Computed values

Task: estimate the r²SCAN+SOC result for NpAsTe (P4/nmm) (+3% [001] uniaxial strain).
Answer: DOS within ~0.2 eV of EF 0.946 states/eV per atom, largest on-site spin moment 3.478 Bohr magnetons and magnitude of the largest atomic orbital magnetic moment 2.098 Bohr magnetons

Task: estimate the GGA-PBEsol result for Au5Zn3 (P4/mmm).
Answer: DOS within ~0.2 eV of EF 0.236 states/eV per atom

Task: estimate the LDA+SOC result for GaMnGe (P4/nmm) (+1.2% (001) biaxial strain).
Answer: DOS within ~0.2 eV of EF 0.758 states/eV per atom, largest on-site spin moment 1.589 Bohr magnetons and magnitude of the largest atomic orbital magnetic moment 0.024 Bohr magnetons
Experiment gives unstrained GaMnGe (Cu2Sb type, P4/nmm) an ordered moment of 1.66 μB (for Mn, M(I) site).

Q: What does WC give for Sn5C3Ge2 (P3m1) (remark: doubtful)?
A: The DOS within ~0.2 eV of EF is 0.170 states/eV per atom.

Q: What does r2SCAN meta-GGA give for Pd₃Rh₂ (R-3m)?
A: The DOS within ~0.2 eV of EF is 1.677 states/eV per atom.

Q: What does optPBE-vdW give for MnP-type PdSi (Pnma) (at 4.5 GPa)?
A: The DOS within ~0.2 eV of EF is 0.252 states/eV per atom.

Q: What does r2SCAN meta-GGA give for RuTiZrHfN₄ (P2/m) (+1.5% (001) biaxial strain)?
A: The DOS within ~0.2 eV of EF is 0.700 states/eV per atom, the energy relative to the unstrained structure is 5.883 meV atom⁻¹ and the mean in-plane normal stress in the tension-positive convention is 5.935 GPa.

Task: estimate the r2SCAN meta-GGA result for Ni₃Hf₃Ge₂Si (P-62m) (+3.6% (10-10) biaxial strain).
Answer: DOS within ~0.2 eV of EF 0.453 states/eV per atom and mean in-plane normal stress in the tension-positive convention 8.665 GPa

Task: estimate the GGA-PBEsol result for AgCuAl3 (Imm2) (on the lattice of NiCuAl3).
Answer: DOS within ~0.2 eV of EF 0.365 states/eV per atom

Task: estimate the MS0 result for Nb3CrAl2Si2 (P3m1).
Answer: DOS within ~0.2 eV of EF 0.559 states/eV per atom

Q: What does r²SCAN-L give for SnAl₂Co₂ (P-3m1) (constrained to the Co₂Al₂Ge lattice)?
A: The DOS within ~0.2 eV of EF is 0.571 states/eV per atom.

Q: What does vdW-DF2 give for Mo4Ag3 (Fmmm)?
A: The DOS within ~0.2 eV of EF is 0.778 states/eV per atom.

Task: estimate the AM05 result for Cu₅Ni₂Rh (C2/m).
Answer: DOS within ~0.2 eV of EF 1.133 states/eV per atom

Q: What does vdW-DF-cx give for FeNaP (P4/nmm) (pressurized to 1.5 GPa)?
A: The DOS within ~0.2 eV of EF is 0.435 states/eV per atom.

Task: estimate the GGA-PBEsol result for CuBa₂O₃ (Immm) (+2.4% [010] uniaxial strain).
Answer: DOS within ~0.2 eV of EF 0.118 states/eV per atom, energy relative to the unstrained structure 3.340 meV atom⁻¹ and stress along the uniaxial loading direction (positive for tension) 2.797 GPa

Q: What does r²SCAN+SOC give for Pt₄Mo (I4/mmm)?
A: The DOS within ~0.2 eV of EF is 0.897 states/eV per atom.

Q: What does mBEEF give for Cu₆Ir (R-3m) (+1% [0001] uniaxial strain)?
A: The DOS within ~0.2 eV of EF is 0.393 states/eV per atom.

Q: What does GGA-PBEsol give for NbTa₂Ti₃Ge₄ (Amm2) (-1% (001) biaxial strain)?
A: The DOS within ~0.2 eV of EF is 0.344 states/eV per atom, the energy relative to the unstrained structure is 3.495 meV atom⁻¹ and the mean in-plane normal stress in the tension-positive convention is -3.308 GPa.

Q: What does vdW-DF-cx give for RuMo4Ni (P3m1) (at 5 GPa)?
A: The DOS within ~0.2 eV of EF is 0.959 states/eV per atom.

Task: estimate the LDA (VWN) result for La2Lu2Ge2O (I4/mmm).
Answer: DOS within ~0.2 eV of EF 0.974 states/eV per atom

Task: estimate the HSE06 hybrid DFT result for InZn₂Sb₂ (I4/mmm) (+1.2% (110) biaxial strain).
Answer: DOS within ~0.2 eV of EF 0.279 states/eV per atom, energy relative to the unstrained structure 1.270 meV atom⁻¹ and mean in-plane normal stress in the tension-positive convention 0.617 GPa

Q: What does HSE06 hybrid DFT give for CoFe₃N₄ (P-43m)?
A: The DOS within ~0.2 eV of EF is 0.216 states/eV per atom.

Task: estimate the DFT-LDA result for Ti₂Hf₄SiGe₃ (Amm2) (+2.4% axial strain along [100] at fixed cross-section).
Answer: DOS within ~0.2 eV of EF 0.942 states/eV per atom

Task: estimate the GGA-PBEsol result for Mo3Nb (Cmcm) (remark: doubtful).
Answer: DOS within ~0.2 eV of EF 0.469 states/eV per atom

Q: What does r2SCAN meta-GGA give for FeCuGa2 (P4/mmm) (remark: doubtful: it relaxed to a cell whose proportions differ from the given one's by over 8%)?
A: The DOS within ~0.2 eV of EF is 0.348 states/eV per atom, the mean Fermi speed is 6.059 10⁵ m/s, the near-EF spin polarization is -19.70 % and the largest on-site spin moment is 2.458 Bohr magnetons.

Q: What does HSE06 hybrid DFT give for Mo₂Ta₄C₃ (P3m1)?
A: The DOS within ~0.2 eV of EF is 0.248 states/eV per atom, the isotropic shear modulus μ (Hill approximation) is 159.0 GPa, the VRH-averaged elastic modulus E is 402.3 GPa, the C11 is 526.9 GPa, the C12 is 161.6 GPa and the C13 is 164.0 GPa.

Q: What does r²SCAN-L give for GaAlMn₂N (P4/mmm)?
A: The DOS within ~0.2 eV of EF is 0.536 states/eV per atom, the near-EF spin polarization is -22.17 % and the largest on-site spin moment is 2.626 Bohr magnetons.

Q: What does r2SCAN meta-GGA give for Al₅IrHf₂ (C2/m) (constrained to the Ti₂IrAl₅ lattice)?
A: The DOS within ~0.2 eV of EF is 0.382 states/eV per atom.

Task: estimate the r2SCAN meta-GGA result for GaZr₂B (R-3m).
Answer: DOS within ~0.2 eV of EF 0.429 states/eV per atom and mean Fermi speed 5.035 10⁵ m/s

Q: What does r2SCAN meta-GGA give for CrB (Cmcm) (shear strain of +4.5% between the [001] and [010] directions)?
A: The DOS within ~0.2 eV of EF is 0.606 states/eV per atom, the mean Fermi speed is 3.619 10⁵ m/s, the energy relative to the unstrained structure is 12.48 meV atom⁻¹ and the τ_shear is 10.76 GPa.

Q: What does GGA-PBEsol give for CdRh₇ (Fm-3m)?
A: The DOS within ~0.2 eV of EF is 1.226 states/eV per atom, the isotropic shear modulus μ (Hill approximation) is 130.9 GPa, the VRH-averaged elastic modulus E is 335.9 GPa, the C11 is 377.3 GPa, the C12 is 198.4 GPa and the C44 is 168.9 GPa.

Task: estimate the r2SCAN meta-GGA result for Al₂TeS (P4/mmm) (constrained to the Ga₂TeS lattice).
Answer: DOS within ~0.2 eV of EF 0.330 states/eV per atom and mean Fermi speed 8.879 10⁵ m/s